Computed values

We ran PBEsol on bismuth scandium oxide (BiScO₃) in R3c ((0001) in-plane biaxial strain of -1.5%, no out-of-plane cell relaxation) (remark: doubtful) and found that its shortest distance from Bi to its first shell of neighbours is 2.336 Å.
When β-BiI in C2/m is calculated with PBE+D3(BJ), the shortest distance from Bi to its first shell of neighbours is 3.038 Å and the longest distance from Bi to its first shell of neighbours is 3.127 Å.
We ran PBE on Bi₄AsO₄Br in C2/m and found that its shortest distance from Bi to its first shell of neighbours is 2.230 Å and its longest distance from Bi to its first shell of neighbours is 2.445 Å.
When Ge₂Bi₂Te₅ in Cm is calculated with r2SCAN, the shortest distance from Bi to its first shell of neighbours is 2.930 Å and the longest distance from Bi to its first shell of neighbours is 3.431 Å.
When sodium gold bismuth sulfide (Na₄AuBiS₄) in C2/m is calculated with PBEsol, the shortest distance from Bi to its first shell of neighbours is 2.755 Å and the longest distance from Bi to its first shell of neighbours is 2.755 Å.
When copper manganese bismuth telluride (CuMn₂BiTe₄) in Cm is calculated with PBE, the shortest distance from Bi to its first shell of neighbours is 2.986 Å and the longest distance from Bi to its first shell of neighbours is 3.123 Å.
When gold bismuth hydride (AuBiH₄) in Cmmm (under an applied pressure of 1.5 GPa) is calculated with PBE+D3(BJ), the shortest distance from Bi to its first shell of neighbours is 2.153 Å and the longest distance from Bi to its first shell of neighbours is 2.153 Å.
We ran r2SCAN on bismuth aluminum oxide (BiAlO₃) in R3m (-2.4% isotropic strain within the (0001) plane) (remark: doubtful) and found that its shortest distance from Bi to its first shell of neighbours is 2.277 Å and its longest distance from Bi to its first shell of neighbours is 2.277 Å.
We ran PBE+D3(BJ) on Bi4Te3SSe2 in Pm and found that its shortest distance from Bi to its first shell of neighbours is 2.741 Å and its longest distance from Bi to its first shell of neighbours is 3.261 Å.